DFT results

compound  system  theory  remark  adsorption energy (negative if bound) [eV]
SiCl4 adsorbed on a free monolayer of WSe2  coverage 0.66 per nm², intact  r2SCAN+rVV10  not checked against measurements  -0.38